DFT results

SiO2-on-silicon system with (110) substrate orientation, Si atom (bonded to 4 O at 1.59 to 1.63 Å; 3.4 Å from the defect's centre; 2.5 Å into the amorphous SiO2 from the interface) at interstitial H (charge -1; 0.1 Å into the Si from the interface) in a stack by HSE06 hybrid DFT (remark: one small model of the interface) => intrinsic-atomic-orbital (IAO) charge of Si (ground state) 1.81 e
SiO2 on the polar faces of 4H-SiC, Si atom (bonded to 2 O at 1.65 to 1.66 Å and 1 C at 1.89 Å; 1.5 Å from the defect's centre; 1.1 Å into the amorphous SiO2 from the interface at the C face (000-1) of 4H-SiC) at an O vacancy (charge 0; 1.7 Å into the amorphous SiO2 from the interface at the C face (000-1) of 4H-SiC) in a stack by HSE06 hybrid DFT (remark: one small model of the interface) => intrinsic-atomic-orbital (IAO) charge of Si (ground state) 1.18 e